Calculated properties

formula & case & method & remark & energy relative to the wurtzite-type (B4) structure [meV per formula unit] \\
\hline
(Mg, Ge) co-doped layered hexagonal GaN with 12.5% Mg and 12.5% Ge on the cation sites, layers held flat & stress-free, one quasi-random Ga36Mg6Ge6N48 cell & HSE06 on r2SCAN+rVV10 geometries & not checked against measurements & 419.5 \\
zinc blende GaN with Dy on 4.17% of the cation sites & stress-free, one quasi-random Ga46Dy2N48 cell & r2SCAN+rVV10 & not checked against measurements & 19.8 \\
rock salt-type ZnO:Na,In (25% Na, 25% In, relative to all cations) & stress-free, one quasi-random Zn24Na12In12O48 cell & HSE06 on r2SCAN+rVV10 geometries & the same calculation in r2SCAN+rVV10 missed its lab check & -48.3 \\
rock salt-type AlN:B,Lu (4.17% B, 4.17% Lu, relative to all cations) & stress-free, one quasi-random Al44B2Lu2N48 cell & GGA-PBEsol & the same calculation in r2SCAN+rVV10 missed its lab check & 253.6 \\
zb-AlN:Zn,Sn with Zn on 4.17% and Sn on 4.17% of cation sites & stress-free, one quasi-random Al44Zn2Sn2N48 cell & LDA & not checked against measurements & 47.3 \\
(Zn, W) co-doped layered hexagonal GaN with 25% Zn and 8.33% W on the cation sites, layers held flat & stress-free, one quasi-random Ga32Zn12W4N48 cell & HSE06 on r2SCAN+rVV10 geometries & not checked against measurements; a structure has almost no gap, so the k-mesh may be too coarse & 346.6 \\
rock salt GaN with Mg on 18.8% of the cation sites and compensating vacancies on 6.25% of the N sites & stress-free, one quasi-random Ga39Mg9N45 cell & HSE06 on r2SCAN+rVV10 geometries & the same calculation in r2SCAN+rVV10 missed its lab check & 500.9 \\
rock salt-type AlN:B,Gd (4.17% B, 4.17% Gd, relative to all cations) & stress-free, one quasi-random Al44B2Gd2N48 cell & r2SCAN+rVV10 & this method missed its lab check & 376.8 \\
zb-GaN:Be,Zr with Be on 8.33% and Zr on 8.33% of cation sites & stress-free, one quasi-random Ga40Be4Zr4N48 cell & r²SCAN & not checked against measurements & 8.7 \\
rock salt Al0.75Sc0.25N with Mg on 8.33% of the cation sites and Hf on 8.33% of the cation sites & stress-free, one quasi-random Al28Sc12Hf4Mg4N48 cell & HSE06 on r2SCAN+rVV10 geometries & the same calculation in r2SCAN+rVV10 missed its lab check & 61.4 \\
rock salt-type AlN:Zn,Ge (8.33% Zn, 8.33% Ge, relative to all cations) & stress-free, one quasi-random Al40Zn4Ge4N48 cell & LDA & the same calculation in r2SCAN+rVV10 missed its lab check & 299.7 \\
zb-AlN supercell whose cation sublattice is 2.08% titanium and whose anion sublattice is 2.08% carbon & stress-free, one quasi-random Al47TiCN47 cell & r²SCAN & not checked against measurements & 50.0 \\